First-principles data

(010) Ni2AlP surface (P2_1/c), 8.2 Å slab
functional: r2SCAN+rVV10
E_vac − EF: 4.8 eV

Y2ScAlN4 (C2/m), La_Y defect, 1 in every 8 substituted
functional: r2SCAN meta-GGA
remark: doubtful: the cells may differ in a second way, such as a distortion that only some of them made, so their differences needn't come from the stated change
computed max. energy gap near EF: 1.044 eV
computed energy gap between occupied and unoccupied states: 1.044 eV

YNi2Ga (P6_3/mmc)
functional: MACE-MPA-0 (machine-learned potential)
remark: without LO-TO splitting
ω_max(Γ): 230 cm-1

ordered Sn0.5Si0.5 (P2_1)
functional: HSE06 hybrid DFT
computed electronic band gap: 0.7 eV

(100) BaIrNiSi2 surface (I-4m2), 6.0 Å slab
functional: r2SCAN meta-GGA
surface energy γ: 1.2 J m-2

Hg4Ag2Pd3 (Fmm2)
functional: OFR2
computed electronic band gap: 0.0 eV

HgZn7S4Te4 (P3m1), P_Te defect (site 4 of 4), 1 in every 12 substituted
functional: MS-B86bl
computed energy gap between occupied and unoccupied states: 0.000 eV

RbNa2Bi (Pmmn), (100) surface, 10.9 Å film
functional: HSE06 hybrid DFT
ionization potential (IP): 3.4 eV

NiAsO4 (I4_1md)
functional: GAM
computed electronic band gap: 0.0 eV

Rb3Mn2Br7 (I4/mmm), V_Br^{0} defect (site 1 of 3), pure-element reservoirs, 24-atom supercell
functional: r2SCAN meta-GGA
remark: not the ground state
defect formation energy: 3.6 eV

BaCu2O3 (Cmmm), neutral Cu interstitial, 36-atom cell, from the pure elements
functional: DFT (PBEsol)
defect formation energy: 0.8 eV

ZrAg2 (I4/mmm), (100) surface, 8.8 Å film
functional: HSE06 hybrid DFT
N(E) within ~0.2 eV of EF: 0.423 states/eV per atom

(100) GdScGe surface (I4/mmm), 4.2 Å slab
functional: r2SCAN meta-GGA
remark: doubtful: it includes the strain energy of another functional's geometry
surface energy γ: 1.2 J m-2

Ca2MnBr6 (C2/m), sheet, 1 layer
functional: optPBE-vdW
net magnetic moment μ: 0.6 μB/atom

Cs2Bi2O5 (P1), N_O defect (site 5 of 5), with 5% nitrogen
functional: DFT (PBEsol)
remark: doubtful
M_tot per cell: 1 μ_B

La3IrAu (Cmcm), H_i^{0} defect, pure-element reservoirs, 30-atom supercell
functional: DFT-LDA
remark: doubtful: it includes the strain energy of another functional's geometry
defect formation energy: -0.9 eV

TaV2N3 (R32)
functional: PBEsol+DMFT
largest screened d-shell local moment in the paramagnetic phase: 0.063 μ_B
largest instantaneous d-shell moment m_inst: 1.667 μ_B
quasiparticle mass enhancement 1/Z: 1.204

Y6Rh4Zn3Au3 (Amm2)
functional: PET-OMAD-S (machine-learned potential)
bulk elastic modulus: 97 GPa

Pt2Al (Pnma)
functional: EAM (force field)
remark: doubtful: it relaxed to a cell whose proportions differ from the given one's by over 8%
mean atomic volume: 15 A^3/atom

AgInSe2 (R3m), (11-20) surface, 6.5 Å film
functional: vdW-DF-C09
remark: doubtful: it includes the strain energy of another functional's geometry
surface energy γ: 0.4 J m-2

V2GaC MAX phase, Mg_V defect, 1 in every 16 substituted
functional: r2SCAN meta-GGA
substitution energy: 1.8 eV

CaRuCoSi2 (I-4m2), Co_i^{0} defect, supercell size: 25 atoms
functional: r2SCAN-L
N(E) within ~0.4 eV of EF: 0.526 states/eV per atom

Co3Si (P63/mmc), Ga substituting for Si, 1 in 6
functional: PET-OMat-S (machine-learned potential)
substitution energy: 0.9 eV

Zr8Ga4B3C (R-3m)
functional: r2SCAN+SOC
remark: doubtful: it includes the strain energy of another functional's geometry
energy relative to the composition-weighted average of Zr2GaC and Zr2GaB in their R-3m forms: 1.013 meV/atom

CdZn5S5Se (R3), neutral Cu interstitial, 24-atom cell, from the pure elements
functional: r2SCAN meta-GGA
defect formation energy: 2.9 eV

MoSi2-type Ti2Pd (I4/mmm), Au_Ti defect, 1 in every 18 substituted
functional: DFT (PBEsol)
N(E) within ~0.4 eV of EF: 0.919 states/eV per atom

(010) W2Si surface (Fddd), 8.4 Å slab
functional: HSE06 hybrid DFT
E_vac − EF: 4.3 eV

silver tetrabromomercurate(II) (I-4)
functional: r2SCAN meta-GGA
elastic stiffness c33: 14.41 GPa
elastic stiffness c44: 4.37 GPa
Voigt-Reuss-Hill Poisson ratio ν_VRH: 0.394
longitudinal sound velocity vl (polycrystalline): 1.806 km s⁻¹
isotropic aggregate VS: 0.754 km s⁻¹
Debye temperature from elastic wave velocities: 80.24 K

MnFe5Al6 (Cmmm)
functional: DFT (PBEsol)
bulk elastic modulus: 182 GPa

SrLaRu2Ge2 (P4mm), Ga_Ge defect (site 1 of 2), 1 in every 8 substituted
functional: optB88-vdW
N(E) within ~0.4 eV of EF: 0.631 states/eV per atom

Al2SbP (I-42d)
functional: SevenNet-0 (machine-learned potential)
mean atomic volume: 26 A^3/atom

Ti3Pt5Ag4 (Cm)
functional: r2SCAN meta-GGA
computed electronic band gap: 0.0 eV